With DD-RSH-CAM, we obtain for a neutral Liᵢ center in Ba₃MnO₉Ti₂ (space group #164) (45-atom cell) a calculated gap between filled and empty levels of 3.518 eV, a net spin moment of the cell of 10 μB and a largest spin moment on one atom of 3.562 μB.
Calculations on P substituting for As (site 1 of 3) in Ba2AuCu3As4 (space group C222) (1 in 12) with hybrid DFT (HSE06) yield a density of states within about 0.4 eV of the Fermi level of 0.289 states/eV per atom.
With HISS, we obtain for Be₁₇Ta₂ (space group #166) a density of states within about 0.4 eV of the Fermi level of 0.140 states/eV per atom.
With DFT (r2SCAN), we obtain for a Se_N center (site 1 of 2) in N₃OTi₈ (space group #12) (1 in 9) a density of states within about 0.4 eV of the Fermi level of 0.619 states/eV per atom.
With r²SCAN+D3(BJ), we obtain for a neutral Cl vacancy (2-fold site) in OsCl4 (space group Cmmm) (30-atom cell) a net spin moment of the cell of 1 μB and a largest spin moment on one atom of 1.756 μB.
With WC, we obtain for the (110) facet of Sb₅Sc₄Ti (space group #139) (11.5 Å film) (remark: doubtful: it includes the strain energy of another functional's geometry) a surface energy of 0.65 J/m2.
With r²SCAN+D3(BJ), we obtain for a sheet of tetragonal BiOBr (space group P4/nmm) (1 layer) a calculated smallest direct gap of 3.415 eV. In the lab, bulk BiOBr (P4/nmm) shows a smallest direct gap of 3.0 eV (293 K, optical absorption).
With BEEF-vdW, we obtain for PdSbSr (space group #194) a density of states within about 0.4 eV of the Fermi level of 0.700 states/eV per atom.